First-principles data

formula & symmetry & theory & shear modulus G [GPa] & Young's modulus [GPa] & ν & D_calc [g/cm3] & bulk modulus B [GPa] & elastic anisotropy index Aᵁ \\
\hline
Zr5Pb3As & P63/mcm, No. 193 & DFT (r2SCAN) & 66.4 & 166 & 0.25 & 9.56 & 108 & 0.04 \\
CeCuOS & P4/nmm, No. 129 & DFT (r2SCAN) & 42.1 & 109 & 0.29 & 6.36 & 87.0 & 0.27 \\